First-principles data

HSE06 gives TaIr in Cmcm, no. 63 a lowest q = 0 optical phonon frequency ν_opt (minus sign if imaginary) of 116.5 cm^-1.
r2SCAN+SOC gives MgV2Rh3 in P4/mmm, no. 123 a magnetic moment of 0.34 μB/atom.
HSE06 gives HgZnS2 in P3m1, no. 156 a lowest q = 0 optical phonon frequency ν_opt (minus sign if imaginary) of 24.59 cm^-1.
HSE06 gives Ti2GeC MAX phase in P63/mmc, no. 194 a cell volume per atom of 13.1 Å³/atom.
r2SCAN+D3(BJ)-ATM gives Cs4BeP2 in R-3m, no. 166 (remark: without LO-TO splitting) a highest optical phonon frequency at Γ of 867 cm^-1.
LAK predicts that PtIn2 in Fm-3m, no. 225 (-1.2% biaxial strain in the (111) plane) has a DOS within ~0.2 eV of E_F of 0.378 states/eV per atom, a mean Fermi velocity ⟨v_F⟩ of 11.45 10⁵ m/s, an energy difference ΔE with respect to the unstrained lattice of 2.298 meV per atom and a ⟨σ_∥⟩ (tension positive) of -1.309 GPa.
MACE-MPA-0 (machine-learned potential) predicts that Ag7Cu in Fm-3m, no. 225 has a polycrystalline P-wave velocity of 3.557 km/s, a S-wave velocity of the polycrystalline material of 1.688 km/s and a Debye temperature from elastic constants of 218.3 K.
AM05 predicts that Ba2SrCa in P4mm, no. 99 has a DOS within ~0.2 eV of E_F of 1.093 states/eV per atom, a mean Fermi velocity ⟨v_F⟩ of 2.561 10⁵ m/s, a directionally averaged bare plasma frequency of 2.065 eV, a free-carrier plasma energy in the ab plane of 2.036 eV, a ρ_0λ averaged over transport directions of 35.38 10⁻¹⁶ Ω m² and a resistivity–mean free path product in the basal plane of 35.53 10⁻¹⁶ Ω m².
MACE-MPA-0 (machine-learned potential) predicts that B2 PdAl in Pm-3m, no. 221 (+1.12% shear strain between [110] and [001]) has a lowest q = 0 optical phonon frequency ν_opt (minus sign if imaginary) of 202.9 cm^-1.
PBEsol gives half-Heusler TiIrSb in F-43m (+2.4% uniaxial strain along [110]) an energy difference ΔE with respect to the unstrained lattice of 6.019 meV per atom and a uniaxial stress σ (positive in tension) of 4.423 GPa.
r2SCAN predicts that MnOs2Al3 in Cmmm, no. 65 has an E_f of -0.48 eV atom⁻¹.
r2SCAN gives Hf6CuAg5 in Cmm2, no. 35 a cell volume per atom of 18.9 Å³/atom.
r2SCAN gives Ta2HfAsP2 in Amm2, no. 38 (on the lattice of Ta2NbAsP2) a mean NN distance of 2.544 Å and an average distance from the Hf site to its 6 nearest neighbors of 2.602 Å.
SevenNet-l3i5 (machine-learned potential) predicts that LuAl in Pm-3m, no. 221 has a compression modulus of 68 GPa.
PBEsol gives Li2InGaS3Se in P1, no. 1 a calculated bandgap of 2.31 eV.
EAM (force field) gives Zr3Ag3Cu2 in P-62m, no. 189 (remark: doubtful: it relaxed to a cell whose proportions differ from the given one's by over 8%; without LO-TO splitting) a highest optical phonon frequency at Γ of 241 cm^-1.
MACE-MPA-0 (machine-learned potential) gives RhCuTe4 in P2/m, no. 10 (at 4 GPa) a cell volume per atom of 23.3 Å³/atom.
r2SCAN gives CuPt-ordered Ga2PAs in R3m, no. 160 a cell volume per atom of 21.4 Å³/atom.
HSE06 gives Pd5In in R32 an E_f of -0.44 eV atom⁻¹.
LDA predicts that MgCuF4 in P21/c (remark: doubtful: it includes the strain energy of another functional's geometry) has an E_f of -2.72 eV atom⁻¹.
r2SCAN+D3(BJ) gives C2BiSbO6 in R3m, no. 160 an effective mass of electrons of 0.40 m_e.
r2SCAN gives SrLaAg2Ga2 in P-3m1, no. 164 a DOS within ~0.2 eV of E_F of 0.893 states/eV per atom.
HSE06 predicts that MgZn2S3 in Imm2, no. 44 has a calculated smallest valence-to-conduction band gap at the same k-point of 3.707 eV.
r2SCAN predicts that CaZr2Ir2 in I4/mmm, no. 139 (+1.5% biaxial strain in the (001) plane) has a cell volume per atom of 22.7 Å³/atom.